DFT results

compound & system & theory & remark & ¹¹⁵In quadrupolar coupling constant C_Q [MHz] & quadrupole asymmetry parameter η \\
\hline
non-crystalline InGaZnO$_4$ formed by cooling at 3 kelvin per picosecond & In atom (bonded to 6 O; 4.00 Å from the defect) at an O vacancy (charge +2; the missing O was bonded to 2 In and 1 Ga; nearest metals In at 2.5 Å, In at 2.6 Å, Ga at 2.6 Å, Ga at 3.2 Å and Zn at 3.2 Å) & r²SCAN & such values missed their lab check, which had only other elements; a learned potential made the glass & 250 & 0.37 \\